GeMo$_2$Si$_5$W (No. 8) by MACE-MPA-0 (machine-learned potential) -> wavenumber of the lowest-lying optical phonon at the Brillouin zone centre (negative if imaginary) 143.8 cm-1
ordered AlAs$_{0.25}$P$_{0.25}$Sb$_{0.5}$ (No. 6) by PET-MAD-S 1.6 (machine-learned potential) -> wavenumber of the lowest-lying optical phonon at the Brillouin zone centre (negative if imaginary) 62.91 cm-1
ordered Sc$_{0.75}$Al$_{0.25}$N (No. 65) by DFT (PBEsol) -> wavenumber of the lowest-lying optical phonon at the Brillouin zone centre (negative if imaginary) 175.9 cm-1
2H-AsGa, -2.25% uniaxial strain along [11-20] by revPBE -> wavenumber of the lowest-lying optical phonon at the Brillouin zone centre (negative if imaginary) 57.38 cm-1